Simulation summary

CaPdIn (Pnma) | r2SCAN | width of the hyperbolic range of photon energy 0.00 eV | chroma C* 2 | lightness L* 79 | redness a* 2 | yellowness b* 0.00 | least plasma energy over polarisations 3.71 eV
Ra2 Si1 Zn1 (P63/mmc) | anisotropic Eliashberg theory in PBEsol | superconducting temperature by anisotropic Eliashberg theory 0.0 K